## Rh2HfAl (P4/mmm)
r2SCAN results
distance between the nearest rhodium and aluminum atoms: 2.68 Å
distance between the nearest rhodium and hafnium atoms: 2.75 Å

## NiSrSi₂ (#166)
r2SCAN results
Sr 4d partial density of states at the Fermi level per eV per Sr atom: 0.37
Ni 3d partial density of states at the Fermi level per eV per Ni atom: 0.22
Si 3p partial density of states at the Fermi level per eV per Si atom: 0.23

## MgPd2Ga2 (P4/mbm)
r2SCAN results
imaginary dielectric function ε2 (interband only) at 3 eV: 8.8
imaginary dielectric function ε2 (interband only) at 5 eV: 7.8

## Mo₃CsTe₃ (#176)
r2SCAN+rVV10 results
CIELAB lightness L*: 68
a* coordinate in CIELAB color space: 0.00
yellowness (b*): -3
colour coordinate C* (CIELAB): 3